Calculated properties

Task: estimate the DFT (LDA) result for orthorhombic Ta2Si2CGe3 (Cmm2) (under an applied pressure of 8 GPa).
Answer: density of states within about 0.4 eV of the Fermi level 0.398 states/eV per atom

Q: What does DFT-PBEsol give for rhombohedral Sc4GaN5 (R3m) (using the In4GaN5 cell parameters)?
A: The mean distance to the nearest neighbour is 2.097 Å and the mean distance from the Sc site to its 4 nearest neighbours is 2.133 Å.

Task: estimate the DFT-PBEsol result for rhombohedral AgNO3 (silver nitrate) (R-3c).
Answer: elastic constant C33 41.36 GPa and elastic constant C44 11.13 GPa

Task: estimate the AM05 result for orthorhombic Mn5FeSn2 (Amm2) (under an applied pressure of 15 GPa) (remark: doubtful).
Answer: density of states within about 0.2 eV of the Fermi level 0.853 states/eV per atom and spin polarisation near the Fermi level 39.43 %

Q: What does PW91 give for tetragonal HfZr3O8 (P-4m2) (biaxial ε_∥ = -0.8%, (001) plane)?
A: The hole mass (harmonic mean over directions) is 1.232 m_e, the energy relative to the unstrained cell is 2.494 meV/atom and the mean in-plane stress, positive in tension is -4.399 GPa.

Task: estimate the AM05 result for tetragonal BiAsO4 (bismuth arsenate) (I4_1/a) (biaxial ε_∥ = -1%, (001) plane).
Answer: mean electron mass 0.56 electron masses

Q: What does DFT-r2SCAN give for Mg2Mo2FeO8 (Cmce)?
A: The net moment is 0.15 μB per atom.

Q: What does PET-OMat-S (machine-learned potential) give for monoclinic Co2Ag2Al3 (Cm) (uniaxially strained by +1% along [001])?
A: The volume is 14.8 Å³ per atom.

Task: estimate the DFT-PBEsol result for La4LuSc3O12 (P-1).
Answer: mean electron mass 1.35 electron masses

Q: What does DFT-PBEsol give for YBi2 (Cmce) (on the lattice of LaBi2)?
A: The density of states within about 0.4 eV of the Fermi level is 0.471 states/eV per atom.

Q: What does PBE0@PBE give for monoclinic Li4HfCO6 (C2) (under an applied pressure of 16 GPa)?
A: The calculated smallest direct gap is 7.212 eV.

Task: estimate the PET-MAD-S 1.6+D3(BJ) (machine-learned potential) result for tetragonal BaCaTi2O6 (P4/mmm) (biaxial ε_∥ = +1.5%, (001) plane).
Answer: energy relative to the unstrained cell 6.115 meV/atom and mean in-plane stress, positive in tension 5.313 GPa

Q: What does revPBE+D3(BJ) give for rhombohedral Al2PBi (R-3m)?
A: The lowest optical phonon at the zone centre (negative if imaginary) is 97.05 cm⁻¹.

Q: What does GFN1-xTB (tight binding) give for monoclinic In2PAs (Cm)?
A: The volume is 27.2 Å³ per atom.

Q: What does PET-OMat-S (machine-learned potential) give for Sr2FeVO6 (P4/mmm)?
A: The elastic constant C44 is 93.99 GPa, the Poisson's ratio (Hill average) is 0.239, the longitudinal speed of sound in a polycrystal is 7.037 km/s, the transverse speed of sound in a polycrystal is 4.121 km/s and the elastic Debye temperature is 593.4 K.

Task: estimate the DFT-PBEsol result for monoclinic SnGeSi6O16 (C2) (biaxial ε_∥ = +2%, (010) plane).
Answer: volume 15.7 Å³ per atom